First-principles data

TaNbC2 in P-6; PET-MAD-S 1.6 (machine-learned potential); elastic stiffness coefficient c44 143.9 GPa
ordered WSe0.5Te1.5 in P3m1, #156, biaxially strained by -2.4% in the (0001) plane, cell otherwise fixed; PBE+D3(BJ); minimum optical phonon frequency ω_min at the Γ point (imaginary modes negative) 31.42 cm^-1